When a surface Zn atom (bonded to 3 O, and to N of the adsorbate; 1.3 Å below the adsorbate-free surface's top heavy atom) beside intact adsorbed trisilylamine on hydroxyl-terminated wurtzite ZnO(0001) with bridging OH at a surface density of 5.6 nm⁻² (coverage 0.92 × 10¹⁴ cm⁻²) is calculated with PBEsol ΔSCF on r2SCAN+rVV10 geometries (remark: its lab check passed, but had no case like this; the slab has an unscreened polarization field; the slab's own field lowers the top's lines by roughly 0.2 eV against the substrate's; at best metastable, as a reacted form is lower; a bond of the surface opens), the Zn 2p3/2 binding energy shift relative to the substrate peak is 0.39 eV.